First-principles data

At the PBE+D3(BJ) level, an ultrathin sheet of ZrSSe (space group P3m1) (N = 5 layers) shows a cleavage energy Ecl of 0.5 J m⁻².

According to PET-OMat-S+D3(BJ) (machine-learned potential), a sheet of In2GaSe3 (space group Cm) (2 layers) has a cleavage energy Ecl of 0.3 J m⁻².

At the DFT (LDA) level, a sheet of WMoTe4 (space group Pmn21) (4 layers) (remark: doubtful: it includes the strain energy of another functional's geometry) shows a cleavage energy Ecl of 0.2 J m⁻².

At the PET-MAD-S 1.6+D3(BJ) (machine-learned potential) level, an ultrathin sheet of GaS (space group P-6m2) (N = 4 layers) shows a cleavage energy Ecl of 0.3 J m⁻².